inward migration of atomic sulfur at the (0001) surface of titanium, S areal density 1.9 nm⁻², from the energetically preferred site in the top 2.15 Å to that 2.15–4.3 Å below the surface | BEEF-vdW on rescaled rev-vdW-DF2 geometries (remark: not checked against measurements; magnetic, but relaxed without spin) | zero-point-exclusive overall barrier height 1.35 eV
a-SiO₂ with 2.1 OSiMe3/nm² and 2.1 OH/nm², etch step (*O)3Si(OSi(CH3)3) + HF(g) + NH3(g) → (*O)2SiF(OSi(CH3)3) + *OH + NH3(g) (HF breaking the Si-O back bond, with NH3 as the proton's relay), Si site with initial Si-O bond lengths of 1.59, 1.61, 1.65 and 1.65 Å, cleavage of the 1.61 Å bond, 1.45 nm² surface cell | HSE06-D3(BJ)//r2SCAN+rVV10 (remark: r2SCAN+rVV10 missed its lab check on barriers; a better way to the gas may need less; one patch of a glass that a learned potential made; one site of one small amorphous model) | overall barrier height (greatest energy of any state above any preceding one, desorption steps included) 1.33 eV
outward hopping of N atoms at the stepped (10-15) facet of Ru, least tightly bound of 10 adsorbed N per cell (9.9 per nm²), returning to its most stable surface site from its most stable site up to 2.15 Å below, with the others kept on the surface | RPBE on rescaled rev-vdW-DF2 geometries (remark: not checked against measurements; the saddle leads to a state with another adatom moved) | zero-point-exclusive overall barrier height 1.42 eV
diffusion of subsurface O toward the Rh(111) surface, least tightly bound of 8 adsorbed O per cell (14.2 per nm²), returning to its most stable surface site from its most stable site up to 2.15 Å below, with the others kept on the surface | BEEF-vdW on rescaled rev-vdW-DF2 geometries (remark: not checked against measurements; the saddle leads to a state with a displaced host atom) | zero-point-exclusive overall barrier height 1.04 eV